a learned potential (on structures that it relaxed and DFT didn't) gives MnBO3 (C2/c, no. 15) (ion: Li, by: interstitial, directions: 1) a MLFF-predicted migration energy Em of Li_i along the easiest route of 0.86 eV.